Ru(0001) (clean) vs. a-HfO₂ (6.7 OH nm⁻²), initial uptake of tricarbonyl(trimethylenemethane)ruthenium after the inhibitor 3-hexyne (100 Pa; a layer with a one-molecule gap in each cell wherever it stays), at 10 Pa precursor by transition-state theory on r2SCAN+rVV10 (no better than guessing on published processes) (remark: this method missed its lab check on sticking probabilities; first steps on ideal surfaces, not a film's selectivity; one patch of a glass that a learned potential made; the limits are for a further step that takes 1 s or no time; this approach missed its lab check on selectivity; uptake on Ru(0001) is rough) → lower limit of log10 of the uptake rate on Ru(0001) over that on HfO2 (150 °C) -2.4, lower limit of log10 of the uptake rate on Ru(0001) over that on HfO2 (250 °C) -1.8, lower limit of log10 of the uptake rate on Ru(0001) over that on HfO2 (350 °C) -1.3, upper limit of log10 of the uptake rate on Ru(0001) over that on HfO2 (150 °C) -0.7, upper limit of log10 of the uptake rate on Ru(0001) over that on HfO2 (250 °C) 1.1, upper limit of log10 of the uptake rate on Ru(0001) over that on HfO2 (350 °C) 0.9